Calculated properties

With ωB97M-V//PBE0-D3(BJ), we obtain for the gas-phase reaction TiBr(OMe)3 → Ti(OMe)3 + Br (remark: unsure, as CCSD(T) disagrees) a bond dissociation enthalpy, ΔH_298 of 331.0 kJ mol⁻¹, a Gibbs free energy of reaction at 298 K and 1 bar of 280 kJ mol⁻¹, a Gibbs free energy of reaction at 500 K and 1 bar of 244 kJ mol⁻¹ and a Gibbs free energy of reaction at 700 K and 1 bar of 208 kJ mol⁻¹.

With CCSD(T)//PBE0-D3(BJ), we obtain for the gas-phase reaction Cr(C2Me2)(CO)5 → Cr(C2Me2)(CO)4 + CO (C2Me2: 2-butyne) (remark: the program warned about an electronic state) a bond dissociation enthalpy, ΔH_298 of 64.1 kJ mol⁻¹.

With CCSD(T)//PBE0-D3(BJ), we obtain for the gas-phase reaction GaF3(NH2Me) → GaF3 + MeNH2 a bond dissociation enthalpy, ΔH_298 of 171.8 kJ mol⁻¹.

Calculations on the gas-phase reaction TiEt4 → TiEt3 + Et with r2SCAN-D4//PBE0-D3(BJ) yield a bond dissociation enthalpy, ΔH_298 of 241.5 kJ mol⁻¹.

With r2SCAN-D4//PBE0-D3(BJ), we obtain for the gas-phase reaction HfBr(NMe2)3 → Hf(NMe2)3 + Br (remark: not checked against measurements) a bond dissociation enthalpy, ΔH_298 of 477.4 kJ mol⁻¹.

Calculations on the gas-phase reaction SiF4(OH2) → SiF4 + H2O with ωB97M-V//PBE0-D3(BJ) (remark: not checked against measurements; a ligand is only loosely held) yield a bond dissociation enthalpy, ΔH_298 of 13.0 kJ mol⁻¹, a Gibbs free energy of reaction at 298 K and 1 bar of -14 kJ mol⁻¹, a Gibbs free energy of reaction at 500 K and 1 bar of -35 kJ mol⁻¹ and a Gibbs free energy of reaction at 700 K and 1 bar of -54 kJ mol⁻¹.

With CCSD(T)//PBE0-D3(BJ), we obtain for the gas-phase reaction SiF3(dmp) → SiF3 + dmp (dmp: 3-dimethylaminopropyl) (remark: not checked against measurements) a bond dissociation enthalpy, ΔH_298 of 432.1 kJ mol⁻¹.

Calculations on the gas-phase reaction Ru(EtCp)Et(CO)2 → RuEt(CO)2 + EtCp with ωB97M(2)//PBE0-D3(BJ) (remark: not checked against measurements; far from the other functionals) yield a bond dissociation enthalpy, ΔH_298 of 413.4 kJ mol⁻¹.

Calculations on the gas-phase reaction Rh(hfac)(cod) → Rh(hfac) + cod (cod: 1,5-cyclooctadiene, hfac: hexafluoroacetylacetonato) with ωB97M-V//PBE0-D3(BJ) (remark: not checked against measurements; the functionals disagree widely; a ground state's spin is unsure) yield a bond dissociation enthalpy, ΔH_298 of 352.0 kJ mol⁻¹, a Gibbs free energy of reaction at 298 K and 1 bar of 283 kJ mol⁻¹, a Gibbs free energy of reaction at 500 K and 1 bar of 235 kJ mol⁻¹ and a Gibbs free energy of reaction at 700 K and 1 bar of 188 kJ mol⁻¹.

Calculations on the gas-phase reaction InMe2F → InMe2 + F with ωB97M(2)//PBE0-D3(BJ) (remark: not checked against measurements) yield a bond dissociation enthalpy, ΔH_298 of 507.9 kJ mol⁻¹.

With PBE0-D3(BJ), we obtain for the gas-phase reaction TiCp(NH2)3 → TiCp(NH2)2 + NH2 (remark: not checked against measurements) a bond dissociation enthalpy, ΔH_298 of 300.2 kJ mol⁻¹ and a reaction entropy change at 298 K, 1 bar of 182 J/(mol K).

With ωB97M-V//PBE0-D3(BJ), we obtain for the gas-phase reaction Hf(OMe)3(OtBu) → Hf(OMe)3 + OtBu (remark: not checked against measurements) a bond dissociation enthalpy, ΔH_298 of 496.0 kJ mol⁻¹, a Gibbs free energy of reaction at 298 K and 1 bar of 433 kJ mol⁻¹, a Gibbs free energy of reaction at 500 K and 1 bar of 385 kJ mol⁻¹ and a Gibbs free energy of reaction at 700 K and 1 bar of 338 kJ mol⁻¹.

With r2SCAN-D4//PBE0-D3(BJ), we obtain for the gas-phase reaction OsO4 → OsO3 + O (remark: not checked against measurements) a bond dissociation enthalpy, ΔH_298 of 490.0 kJ mol⁻¹.

Calculations on the gas-phase reaction SnMe3(dmp) → SnMe3 + dmp (dmp: 3-dimethylaminopropyl) with PBE0-D3(BJ) (remark: not checked against measurements) yield a bond dissociation enthalpy, ΔH_298 of 274.1 kJ mol⁻¹ and a reaction entropy change at 298 K, 1 bar of 208 J/(mol K).

With ωB97M(2)//PBE0-D3(BJ), we obtain for the gas-phase reaction Mo(nPr)F5 → MoF5 + nPr a bond dissociation enthalpy, ΔH_298 of 114.6 kJ mol⁻¹.

With r2SCAN-D4//PBE0-D3(BJ), we obtain for the gas-phase reaction CaCl2 → CaCl + Cl (remark: not checked against measurements) a bond dissociation enthalpy, ΔH_298 of 487.6 kJ mol⁻¹.

Calculations on the gas-phase reaction GeCl(NH2)3 → GeCl(NH2)2 + NH2 with ωB97M-V//PBE0-D3(BJ) (remark: not checked against measurements) yield a bond dissociation enthalpy, ΔH_298 of 361.8 kJ mol⁻¹, a Gibbs free energy of reaction at 298 K and 1 bar of 310 kJ mol⁻¹, a Gibbs free energy of reaction at 500 K and 1 bar of 275 kJ mol⁻¹ and a Gibbs free energy of reaction at 700 K and 1 bar of 240 kJ mol⁻¹.

With ωB97M-V//PBE0-D3(BJ), we obtain for the gas-phase reaction CuCl(PF3) → CuCl + PF3 (remark: this method missed its lab check; unsure, as CCSD(T) disagrees) a bond dissociation enthalpy, ΔH_298 of 139.5 kJ mol⁻¹, a Gibbs free energy of reaction at 298 K and 1 bar of 94 kJ mol⁻¹, a Gibbs free energy of reaction at 500 K and 1 bar of 62 kJ mol⁻¹ and a Gibbs free energy of reaction at 700 K and 1 bar of 31 kJ mol⁻¹.

Calculations on the gas-phase reaction Ni(tfac)2 → Ni(tfac) + tfac (tfac: trifluoroacetylacetonato) with CCSD(T)//PBE0-D3(BJ) (remark: not checked against measurements; a ground state's spin is unsure) yield a bond dissociation enthalpy, ΔH_298 of 383.9 kJ mol⁻¹.

Calculations on the gas-phase reaction TaCl4Br → TaCl3Br + Cl with ωB97M(2)//PBE0-D3(BJ) yield a bond dissociation enthalpy, ΔH_298 of 349.8 kJ mol⁻¹.

With CCSD(T)//PBE0-D3(BJ), we obtain for the gas-phase reaction CoF3 → CoF2 + F (remark: a large T1 diagnostic; the program warned about an electronic state) a bond dissociation enthalpy, ΔH_298 of 314.5 kJ mol⁻¹.

Calculations on the gas-phase reaction Fe(dmae)2 → Fe(dmae) + dmae (dmae: 2-dimethylaminoethoxo) with r2SCAN-D4//PBE0-D3(BJ) (remark: not checked against measurements; the functionals disagree widely; a ground state's spin is unsure) yield a bond dissociation enthalpy, ΔH_298 of 422.1 kJ mol⁻¹.

Calculations on the gas-phase reaction SnH2(CO) → SnH2 + CO with r2SCAN-D4//PBE0-D3(BJ) (remark: not checked against measurements) yield a bond dissociation enthalpy, ΔH_298 of 66.1 kJ mol⁻¹.

Calculations on the gas-phase reaction AsMe2(SMe) → AsMe2 + SMe with PBE0-D3(BJ) (remark: not checked against measurements) yield a bond dissociation enthalpy, ΔH_298 of 252.1 kJ mol⁻¹ and a reaction entropy change at 298 K, 1 bar of 155 J/(mol K).

With ωB97M(2)//PBE0-D3(BJ), we obtain for the gas-phase reaction MoF2 → MoF + F a bond dissociation enthalpy, ΔH_298 of 514.0 kJ mol⁻¹.

With ωB97M(2)//PBE0-D3(BJ), we obtain for the gas-phase reaction MoO2(Me-amd)2 → MoO2(Me-amd) + Me-amd (Me-amd: N,N'-dimethylacetamidinato) (remark: not checked against measurements) a bond dissociation enthalpy, ΔH_298 of 298.0 kJ mol⁻¹.

Calculations on the gas-phase reaction TaHCl4 → TaHCl3 + Cl with r2SCAN-D4//PBE0-D3(BJ) yield a bond dissociation enthalpy, ΔH_298 of 398.5 kJ mol⁻¹.

Calculations on the gas-phase reaction TiCl3(SH) → TiCl3 + SH with ωB97M-V//PBE0-D3(BJ) (remark: not checked against measurements; unsure, as CCSD(T) disagrees) yield a bond dissociation enthalpy, ΔH_298 of 247.0 kJ mol⁻¹, a Gibbs free energy of reaction at 298 K and 1 bar of 205 kJ mol⁻¹, a Gibbs free energy of reaction at 500 K and 1 bar of 176 kJ mol⁻¹ and a Gibbs free energy of reaction at 700 K and 1 bar of 148 kJ mol⁻¹.

Calculations on the gas-phase reaction MoO2(acac)2 → MoO2(acac) + acac (acac: acetylacetonato) with ωB97M-V//PBE0-D3(BJ) (remark: not checked against measurements) yield a bond dissociation enthalpy, ΔH_298 of 296.2 kJ mol⁻¹, a Gibbs free energy of reaction at 298 K and 1 bar of 231 kJ mol⁻¹, a Gibbs free energy of reaction at 500 K and 1 bar of 186 kJ mol⁻¹ and a Gibbs free energy of reaction at 700 K and 1 bar of 141 kJ mol⁻¹.

Calculations on the gas-phase reaction ReBr(CO)5 → Re(CO)5 + Br with ωB97M-V//PBE0-D3(BJ) yield a bond dissociation enthalpy, ΔH_298 of 307.9 kJ mol⁻¹, a Gibbs free energy of reaction at 298 K and 1 bar of 267 kJ mol⁻¹, a Gibbs free energy of reaction at 500 K and 1 bar of 238 kJ mol⁻¹ and a Gibbs free energy of reaction at 700 K and 1 bar of 208 kJ mol⁻¹.

With ωB97M-V//PBE0-D3(BJ), we obtain for the gas-phase reaction Ti(MeCp)I3 → Ti(MeCp)I2 + I (remark: unsure, as CCSD(T) disagrees) a bond dissociation enthalpy, ΔH_298 of 177.9 kJ mol⁻¹, a Gibbs free energy of reaction at 298 K and 1 bar of 132 kJ mol⁻¹, a Gibbs free energy of reaction at 500 K and 1 bar of 101 kJ mol⁻¹ and a Gibbs free energy of reaction at 700 K and 1 bar of 69 kJ mol⁻¹.

With PBE0-D3(BJ), we obtain for the gas-phase reaction Li(hfac) → Li + hfac (hfac: hexafluoroacetylacetonato) (remark: not checked against measurements) a bond dissociation enthalpy, ΔH_298 of 518.5 kJ mol⁻¹ and a reaction entropy change at 298 K, 1 bar of 144 J/(mol K).